Formula; Case; Functional; Remark; Shortest bond from adsorbate Zr to surface Nb [angstrom]
ZrCl4/Nb(110), clean surface; molecular adsorbate, areal density 0.81 nm⁻²; rev-vdW-DF2; partly dissociated, with a bond stretched by over 18%; 2.40